Simulation summary

When the Zr-Ni-Cu-Al compound ZrNiCuAl (P-6m2, no. 187) is calculated with PET-OMat-S (machine-learned potential) (remark: without LO-TO splitting), the highest phonon wavenumber at q = 0 (without LO–TO splitting) is 323 cm^-1.
When strontium calcium fluoride (SrCa2F6) (P-31m, no. 162) (+0.8% biaxial strain parallel to (0001)) is calculated with PET-OMat-S (machine-learned potential) (remark: without LO-TO splitting), the highest phonon wavenumber at q = 0 (without LO–TO splitting) is 372 cm^-1.